Simulation summary

Q: What does r2SCAN on HSE06 geometries give for the (C(Si)–B(Si)) defect complex in 4H-SiC (4H polytype, charge 0, spin 1/2, on the quasi-cubic site of Si and the quasi-cubic site of Si, about C1 symmetry, nucleus: C with 1 C at 1.57 Å and 2 Si at 1.90 to 1.92 Å, with the most spin) (remark: in a test radical the isotropic part was over 25% off the all-electron value)?
A: The A_iso(¹³C) is 148 MHz and the dipolar part of the ¹³C hyperfine interaction, (A∥ − A_iso)/2 is 62.5 MHz.